DFT results

## Ga₄TeSeS₂ [P3m1], Si_{Ga} (site 4 of 4), 1 in 16
PBE+D3(BJ) results
calculated largest eigenvalue gap in the neighborhood of the Fermi level: 0.221 eV
calculated HOMO-LUMO energy gap ΔE_HL: 0.000 eV

## Mg₂GeSiN₄ [P2₁]
HSE06 results
calculated largest eigenvalue gap in the neighborhood of the Fermi level: 4.891 eV
calculated HOMO-LUMO energy gap ΔE_HL: 4.891 eV